SiH3N(C(CH3)(NCH(CH3)2))(CH(CH3)2) adsorbed on Ni/Si-terminated NiSi(010) (axes b < a < c); r2SCAN+rVV10//rev-vdW-DF2 (remark: the same calculation in rev-vdW-DF2 missed its lab check; a lower, chelated state may have been missed); adsorption energy ΔE_ads (exothermic negative) -2.70 eV; energy of formation from CH4(g), NH3(g), SiH4(g) and H2(g) 4.69 eV
AlH3(N(CH3)3) adsorbed on Ir(111) precovered with 1.9 hfac per nm², 1.61 nm² cell, hfac: hexafluoroacetylacetonate; RPBE//rev-vdW-DF2 (remark: the same calculation in rev-vdW-DF2 missed its lab check on clean surfaces; it may split as it lands); adsorption energy ΔE_ads (exothermic negative) -3.08 eV
atomic Cl adsorbate on Si-terminated Mo3Si(110) with a preadsorbed Si density of 14.8 per nm², surface cell area 1.35 nm²; rev-vdW-DF2 (remark: this method missed its lab check on clean surfaces; the surface itself rearranges; the layer rearranges into a higher form than its reference, and a lower one may exist; the layer has a lower arrangement that the search missed); adsorption energy ΔE_ads (exothermic negative) -3.43 eV; ΔΔE_ads vs. clean surface (positive = weaker binding) -0.08 eV
ZrCl4 on the α-cristobalite SiO2(101) facet with 4.9 OCH3 moieties per nm², associative (non-dissociative) adsorption at 0.61 nm⁻²; r2SCAN+rVV10 (remark: not checked against measurements; distant slab atoms move, so it may depend on the cell's size); adsorbate binding energy Eb (more negative = stronger binding) -1.06 eV
CH2CCH2/NiSi2(111) (Si termination, CH3 precoverage 5.2 nm⁻²), surface cell area 1.15 nm²; optB88-vdW//rev-vdW-DF2 (remark: the same calculation in rev-vdW-DF2 missed its lab check on clean surfaces); adsorption energy ΔE_ads (exothermic negative) -1.45 eV; ΔΔE_ads vs. clean surface (positive = weaker binding) 0.54 eV
Zr(NMe2)4 adsorbed on fluorinated bixbyite In2O3(111), with 3.4 bridging F per nm², associative (non-dissociative) adsorption at 0.56 nm⁻²; HSE06-D3//r2SCAN+rVV10 (remark: not checked against measurements; a bond of the surface opens); adsorbate binding energy Eb (more negative = stronger binding) -3.14 eV
N2O adsorbate on molybdenum (110) with ethylbenzene preadsorbed at an areal density of 1.7 nm⁻², 1.75 nm² cell, PhEt: ethylbenzene; RPBE//rev-vdW-DF2 (remark: the same calculation in rev-vdW-DF2 missed its lab check on clean surfaces; it may split as it lands; the search may have missed a lower arrangement of the layer); adsorption energy ΔE_ads (exothermic negative) -1.75 eV
SiHCl3 on Rh(100); optB88-vdW//rev-vdW-DF2 (remark: the same calculation in rev-vdW-DF2 missed its lab check; some starts fell apart, so it may be short-lived); adsorption energy ΔE_ads (exothermic negative) -0.70 eV; ΔEf (vs. HCl(g), SiH4(g), H2(g)) -3.20 eV
SiHCl3 adsorbed on Si-terminated IrSi(011) (axes b < a < c) precovered with 5.1 F per nm², 1.57 nm² cell; RPBE//rev-vdW-DF2 (remark: the same calculation in rev-vdW-DF2 missed its lab check on clean surfaces); adsorption energy ΔE_ads (exothermic negative) 0.44 eV; ΔΔE_ads vs. clean surface (positive = weaker binding) 0.19 eV
H2O2/GaN(0001) with OH and H2O on the top-layer Ga atoms in a 3:1 ratio, associative (non-dissociative) adsorption at 0.95 nm⁻²; ωB97M-V//r2SCAN+rVV10 (remark: not checked against measurements; the slab has an unscreened polarization field; the surface is metastable, as it has a lower form; at best metastable, as a reacted form is lower in r2SCAN+rVV10); adsorbate binding energy Eb (more negative = stronger binding) -0.71 eV
NH2 adsorbed on 4H-SiC(000-1), with one H on each top C atom, coverage 1.02 per nm², intact; HSE06-D3//r2SCAN+rVV10 (remark: not checked against measurements; at best metastable, as a reacted form is lower in r2SCAN+rVV10; a bond of the surface opens); adsorbate binding energy Eb (more negative = stronger binding) -0.35 eV
aniline adsorbed on hydroxylated tetragonal SrTiO3(001), SrO-ended, with 3.3 OH that bridge two Sr and 3.3 lattice OH per nm², associative (non-dissociative) adsorption at 0.83 nm⁻²; ωB97M-V//r2SCAN+rVV10 (remark: not checked against measurements; the real surface's reconstruction is left out; the surface is metastable, as it has a lower form; a bond of the surface opens); adsorbate binding energy Eb (more negative = stronger binding) -1.21 eV
CH3CH(CH3)NCH2 adspecies on the Al termination of NiAl(100); RPBE//rev-vdW-DF2 (remark: the same calculation in rev-vdW-DF2 missed its lab check); adsorption energy ΔE_ads (exothermic negative) -1.66 eV; ΔEf (vs. CH4(g), NH3(g), H2(g)) 3.08 eV
Al(CH3)2Cl adsorbate on Al-terminated Al3Ta(110) bearing 8.6 Cl atoms nm⁻², surface cell area 1.4 nm²; rev-vdW-DF2 (remark: this method missed its lab check on clean surfaces; the surface itself rearranges; an adsorbed state may be short-lived; the layer has a lower arrangement that the search missed; may include a further rebuilding of the surface); adsorption energy ΔE_ads (exothermic negative) 0.62 eV; ΔΔE_ads vs. clean surface (positive = weaker binding) 2.13 eV
Ta(NMe2)5 adsorbed on bare wurtzite ZnO(10-10), coverage 0.54 per nm², intact; ωB97M-V//r2SCAN+rVV10 (remark: not checked against measurements); adsorbate binding energy Eb (more negative = stronger binding) -2.62 eV
HBr on fluorine-treated anatase TiO2(001), terminal F density 4.7 nm⁻², associative (non-dissociative) adsorption at 0.78 nm⁻²; HSE06-D3//r2SCAN+rVV10 (remark: not checked against measurements; the real surface's reconstruction is left out); adsorbate binding energy Eb (more negative = stronger binding) -0.30 eV